First-principles data

When C1 Ge1 Si2 [Cm, no. 8] (+2% (010) biaxial strain, out-of-plane dimension fixed) is calculated with GGA-PBEsol (remark: doubtful: the k-mesh, or the interpolation on it, may be too coarse), the DOS within ~0.2 eV of E_F is 0.146 states/eV per atom.
When ZrC [P63mc] is calculated with WC (remark: doubtful), the DOS within ~0.2 eV of E_F is 0.071 states/eV per atom.
We ran TPSS on Ag1 Al1 Sb2 Se5 [P3m1, no. 156] and found that its DOS within ~0.2 eV of E_F is 0.176 states/eV per atom.
We ran GGA-PBEsol on Co1 Fe2 Ni1 [Pmmm, no. 47] (+0.5% uniaxial deformation along [010]) and found that its DOS within ~0.2 eV of E_F is 1.103 states/eV per atom, its mean magnitude of the group velocity on the Fermi surface is 2.803 10⁵ m/s, its spin polarization near the Fermi level is -36.64 % and its maximum site-projected spin moment is 2.477 μB.